Simulation summary

DFT (r2SCAN) gives Ge on Zn's site near the interface of amorphous HfO2 on amorphous InGaZn4O7 (2.3 Å into the amorphous InGaZn4O7 from interface 1) (remark: one site in one model; shallow levels aren't counted) a Fermi-level-independent charge state in the band gap of amorphous InGaZn4O7 of 2 e.

DFT (r2SCAN) gives V_O near the a-Al2O3/a-InGaZn4O7 interface (1.0 Å into the a-InGaZn4O7 from interface 1) (remark: one site in one model; shallow levels aren't counted; a lower structure may be missing) a Fermi-level-independent charge state in the band gap of amorphous InGaZn4O7 of 2 e.